compound & space group & system & theory & theoretical band gap [eV] & measured \\
\hline
SnGeSi4O12 & C2 & biaxial ε_∥ = +2%, (001) plane & HSE06@PBE & 5.48 & - \\
In3AlAs4 & P3m1 & - & DFT-HSE06 & 0.69 & - \\
Al3PAsSb & P3m1 & - & PBE0 & 1.89 & - \\
carbon & Fd-3m & - & DFT-HSE06 & 5.34 & band gap 5.5 eV (diamond, 298 K) \\
Ti3P-type Ta3Si & - & -0.8% uniaxial deformation along [001] & DFT-r2SCAN & 0.00 & unstrained Ta3Si (A15, Pm-3n): band gap 0 eV (a metal, no gap) \\
ZnIn2O4 & Pnma & -1.2% uniaxial strain along [100] & DFT-r2SCAN & 1.22 & - \\
SnSiO4 & Cmmm & on the lattice of GeSiO4 & DFT-r2SCAN & 5.23 & - \\
2H-CuInO2 & P63/mmc & - & DFT-HSE06 & 1.50 & - \\
Hg6Si2O7 & C2/m & (010) biaxial strain, ε_∥ = +2%, ε_⊥ = 0 & HSE06@PBE & 1.94 & - \\
Ba2TiSnO6 & P4mm & +1% biaxial strain in the (001) plane & HSEsol & 3.53 & - \\
HfVNbS6 & P3m1 & - & DFT (LDA) & 0.00 & - \\
MgSn2ZnO4 & Pmmm & - & DFT-r2SCAN & 0.00 & - \\